DFT results

compound	symmetry	theory	result
cubic ordered Hf0.5Zr0.5Ru	Fm-3m	r²SCAN	unscreened plasma energy of free electrons 4.19 eV; lowest plasmon 12.84 eV; sunlight absorbed by an opaque piece 46 %; daylight through a 10 nm film 22 %; mean interband ε2 from 800 to 2500 nm 28
AgSb2Se4	C2/m	r2SCAN+rVV10	unscreened plasma energy of free electrons 2.88 eV; least unscreened plasma energy over polarisations 2.21 eV; lowest plasmon 15.94 eV; sunlight absorbed by an opaque piece 59 %; daylight through a 10 nm film 25 %; width of hyperbolic range 0.00 eV